Computed values

| formula | space group | theory | volume [Å³/atom] |
|---|---|---|---|
| Pt3Ru | #221 | r²SCAN+rVV10 | 14.7 |